DFT results

Slack's formula on r²SCAN's elastic constants run on orthorhombic potassium aurate(III) (Pmmm) finished: lattice thermal conductivity at 300 K by Slack's formula = 2.4 W/(m K)
r²SCAN run on tetragonal Co₂Fe (I4/mmm) finished: density = 8.56 g/cm³, energy above competing phases = 6 meV/atom, cohesive energy = 4.83 eV/atom, states at Fermi level = 0.61 per eV per atom
HSE run on tetragonal As₂Be₄Se₃Si (I4̄m2) finished: least vertical distance from the electrons' band to the next, near its edge, in HSE06, up to 5 eV = 0.36 eV
r²SCAN+rVV10 run on trigonal NbS₄Ti (P3̄m1) finished: spin polarisation of the current, negative for the minority spin = 0.00 %, root-mean-square Fermi velocity = 4.22 10⁵ m/s, lowest plasma frequency of any direction = 0.54 eV, resistivity times mean free path = 23.8 10⁻¹⁶ Ω m², resistivity times mean free path, along the best axis = 16.1 10⁻¹⁶ Ω m², resistivity times mean free path, along the worst axis = 701.8 10⁻¹⁶ Ω m²
HSE run on rhombohedral AsGe₂Si₃ (R3̄m) finished: theoretical band gap = 0.81 eV
r²SCAN run on orthorhombic Sb₂Sc₃Te (Cmcm) finished: bulk modulus = 69 GPa
r²SCAN run on rhombohedral Cr₂O₆VZr (R3) finished: mean linear thermal expansion at 300 K in the full quasi-harmonic approximation by r2SCAN = 4.9 10⁻⁶/K, share of the positive part of the expansion at 300 K that modes with a negative Grüneisen parameter cancel, by r2SCAN = 3 %, ratio of the lattice thermal conductivity to the linear expansion at 300 K in r2SCAN = 3.18 MW/m
HSE run on AlAsO4 (P3221) finished: theoretical band gap = 6.28 eV